Calculated properties

| Formula | Case | Theory | Remark | ¹⁷O quadrupolar coupling constant C_Q [MHz] | Asymmetry ηQ of the quadrupole coupling tensor |
|---|---|---|---|---|---|
| InGaZnO4 in a low-density amorphous state at 5.53 g/cm³ | O atom (bonded to 1 In, 1 Ga and 2 Zn; 2.92 Å from the defect) at an O vacancy (charge 0; the missing O was bonded to 1 In and 2 Ga; nearest metals Ga at 1.6 Å, In at 1.7 Å, Ga at 2.5 Å, Zn at 3.0 Å and Ga at 3.5 Å) | r2SCAN meta-GGA | such values missed their lab check; a learned potential made the glass | 2.58 | 0.63 |